orthorhombic HfRhPt (space group Imm2, no. 44) was studied in AM05, where its N(E) within ~0.2 eV of E$_{F}$ equals 0.917 states/eV per atom and its average v$_{F}$ equals 2.954 10⁵ m/s.